| crystal | case | functional | remark | mean ICOHP of the intact back bonds to Au before the modification (surface Au bonded to 1 Cl of the added atoms) [eV] | mean ICOHP of the intact back bonds to Au after the modification (surface Au bonded to 1 Cl of the added atoms) [eV] |
|---|---|---|---|---|---|
| Cl-covered Au(111) at a coverage of 10.3 Cl atoms/nm², starting from the clean surface | periodic surface cell, 0.87 nm² in area | r2SCAN+rVV10 | a rebuilt layer, which a real surface needn't reach; from a provisional projection | -0.67 | -0.67 |